Simulation summary

At the MEAM (force field) level, L11 PtCu shows a mean atomic volume of 13.8 Å³/atom.